| Compound | Symmetry | System | Method | Remark | Result |
|---|---|---|---|---|---|
| Mo diffusion along the (11-21)[1-100] symmetric tilt grain boundary in hcp Ru | - | - | r²SCAN | this method missed its lab check | relative energy of substitutional Mo, referenced to the most stable Mo state there 0.00 eV; relative energy of the substitutional Mo–vacancy pair on Ru sites, referenced to the most stable Mo state there 1.75 eV |
| GaN(0001) with every outermost Ga singly capped (OH:H₂O = 3:1) | - | etch step *Ga + *OH + HF(g) + NH3(g) → *Ga-F + H2O(g) + NH3(g) (HF turning OH into H2O, with NH3 as the proton's relay), simulation cell with a 1.05 nm² cross-section parallel to the surface | r2SCAN+rVV10 | the polar slab has an unscreened field; the surface is metastable, as it has a lower form | ΔZPE for co-adsorbing both reactant molecules prior to reaction 0.19 eV; ΔE_ZPE for the reaction, from isolated reactants to isolated products 0.01 eV |
| gaseous S(NMe2)2⁺ | - | doublet, cation of: bis(dimethylamido)sulfur | ωB97X-D3(BJ) | - | S partial atomic charge (Hirshfeld) 0.33 e; Hirshfeld charge of the most electron-rich dimethylamido ligand 0.23 e; maximum dimethylamido ligand charge (Hirshfeld) 0.43 e; Hirshfeld ρs(S) 0.39; min. Hirshfeld spin pop., single NMe2 ligand 0.05; maximum Hirshfeld spin population on a single dimethylamido ligand 0.55 |
| Si-doped GaAlAs₂ (P-4m2, 1.4×10²¹ cm⁻³, 12.5% of Ga sites substituted) | - | ordered alloy, periodic dopants in charge state q = 0, undoped lattice parameters from r2SCAN, w/o SOC | TASK on r2SCAN geometries | the same calculation in HSE06 missed its lab check | theoretical ΔEg (undoped host, same electron density, jellium background) -0.034 eV |
| hydroxylated wurtzite ZnO(10-10), with 3.0 terminal OH, 3.0 bridging OH and 3.0 H₂O per nm² of surface | - | surface O atom (bonded to Zn, and to Ta of the adsorbate; accepting an H bond from O; level with the adsorbate-free surface's top heavy atom) beside the adsorbed product of the step O-H* + Ta(NMe2)5 → O-Ta(NMe2)4* + HNMe2, surface coverage 0.75 nm⁻² | HSE06 ΔSCF on r2SCAN+rVV10 geometries | its lab check passed, but had no case like this; the product may have lower forms | O 1s core-level binding energy (CLBE, from the surface's pre-adsorption vacuum level, aligned to one measured peak) 534.83 eV; binding energy offset of the oxygen 1s photoemission peak from the substrate's own peak -0.12 eV |
| Al8SbAs7 | F-43m | B on Sb's site, an ordered alloy, with the pure elements as reservoirs | HSE06 | not checked against measurements | formation energy with the Fermi level at midgap 2.29 eV; stable charge state q at midgap EF -2 e; formation energy in the 0 charge state with the Fermi level at the valence band maximum 3.21 eV; formation energy in the -1 charge state with the Fermi level at the valence band maximum 3.34 eV; formation energy in the -2 charge state with the Fermi level at the valence band maximum 3.95 eV |
| CN₄Si₂ | #41 | Bi-on-Si substitution (Bi_Si) | r2SCAN with HSE06 band edges + a polaron self-interaction correction | this method missed its lab check on levels | zero-phonon line (ZPL) for electron capture at q = 0 3.75 eV; lattice relaxation energy for electron capture by the 0 charge state 0.77 eV; average phonon energy ⟨ħω⟩ for electron trapping at a defect of charge 0 91 meV; Huang–Rhys factor S (lower bound, electron capture, q = 0) 8.5; classical barrier height Eb for radiationless electron capture at defect charge 0 2.89 eV; full width at half maximum of the emission band at 300 K for electron capture at charge 0 0.64 eV |
| Cl abstraction from adsorbed SiCl₃OC(CH₃)(CHC(CH₃)(O)) to give adsorbed SiCl₂OC(CH₃)(CHC(CH₃)(O)) and adsorbed Cl on the Sc/Si-terminated ScSi(010) surface (axes c < a < b) | - | - | r2SCAN+rVV10//rev-vdW-DF2 | the same calculation in rev-vdW-DF2 missed its lab check; a lower, chelated state may have been missed; it probably has a faster way to split | forward activation barrier from the adsorbed reactant 0.25 eV |
| TiCpCl3 adsorbed on Al-terminated Al3Ti(110) precovered with 8.6 Cl per nm² | - | 1.4 nm² cell | RPBE//rev-vdW-DF2 | the same calculation in rev-vdW-DF2 missed its lab check on clean surfaces; the surface itself rearranges; an adsorbed state may be short-lived; may include a further rebuilding of the surface; the layer is metastable | energy of adsorption (negative = exothermic) 0.68 eV |
| 4H-CSi | - | complex of a vanadium-on-Si substitution and a Sc-on-Si substitution, kk configuration on Si sites, total magnetic moment 1 μ_B for q = +1 and 0 μ_B for q = 0, metastable configuration for q = 0 | HISS + one-dimensional multiphonon theory with HSE06 coupling | such values missed their lab check badly, and real capture can be far faster | direct multiphonon hole capture cross-section at 300 K, charge state 0 9.5e-15 cm² |
| formation of Al(CH₃)₂* and CH₃* from Al(CH₃)₃* on molybdenum (110) precovered with (CH₃)₃CN at an areal density of 2.9 × 10¹⁴ cm⁻² | - | 1.75 nm² of surface per periodic cell | r2SCAN+rVV10//rev-vdW-DF2 | the same calculation in rev-vdW-DF2 missed its lab check on clean surfaces' barriers; any barrier to entering the layer is left out | transition-state energy referenced to the vapour-phase reactant -0.85 eV |
| LiF(100) | - | ligand transfer F* + Sn(CH3)4 → CH3* + SnF(CH3)3, which hands CH3 to a top Li atom (originally bonded to 5 F), simulation cell with a 1.18 nm² cross-section parallel to the surface | ωB97M-V//r2SCAN+rVV10 | not checked against measurements | E_ads before reaction (negative = bound) -0.36 eV; E_rxn, isolated reactants to isolated products 2.48 eV; reaction energy from the separated reactants to the adsorbed products, before desorption 2.00 eV; E_des of the gaseous product 0.48 eV |